DFT results

As_Ni in δ-Ni2Si(100) (Ni-terminated, 0.7 Å below the surface), unit cell with b < a < c, As leaves the site during geometry optimization by RPBE on rescaled rev-vdW-DF2 geometries (remark: the same calculation in rev-vdW-DF2 missed its lab check on pure metals; reference state: a host atom moved far off its site) → E_seg (vs. equivalent site 3.8 Å deep, negative when this site is preferred) -1.67 eV